Formula & Symmetry & Case & Functional & e²qQ/h for ⁶⁹Ga [MHz] & Site spin magnetisation (Voronoi-cell integration) [electrons] \\
\hline
wurtzite GaN & P63mc & In on Ga's site next to Li on Ga's site, charge -1, spin 1/2, about Cs symmetry, nucleus: Ga with 4 N at 1.88 to 1.97 Å, 3.85 Å from the atom with the most spin, mean of 2 alike & DD-PBE0 on HSE06 geometries & -19.9 & -0.001 \\